First-principles data

When an osmium substitutional on tin in tetragonal rutile SnO₂ (charge +3, spin 1/2, about D2h symmetry, nucleus: Sn with 6 O at 2.03 to 2.18 Å, 3.24 Å from the atom with the most spin, mean of 2 alike) is calculated with r2SCAN on HSE06 geometries (remark: the isotropic part lacks core polarization), the a_iso(¹¹⁹Sn) is -684 MHz and the axial component b of the tin-119 hyperfine tensor (A∥ = A_iso + 2b) is -25.6 MHz.